## TiVCo2Si2 (P2_1/m), (010) surface, 5.4 Å thin film
LDA results
surface energy: 3.19 J/m²

## half-Heusler NiMnSb, (110) surface, 10.3 Å thin film
PBEsol results
surface energy: 1.44 J/m²